formula, space group, system, theory, remark, "rate of change of the formation energy with equibiaxial tensile strain in (001), charge -2, Fermi level at the top of the valence band [meV/%]", "linear coefficient of E_f(ε) for uniaxial stress in the [100] direction, ε > 0 in tension, charge state -2, ε_F at the VBM [meV/%]"
monoclinic HfO₂, P2₁/c, "W_Hf-Sr_Hf associate, lowest-energy structure taken separately for each charge", hybrid DFT (HSE06), the supercell may bias an open shell's anisotropy; not checked against measurements, -261, -149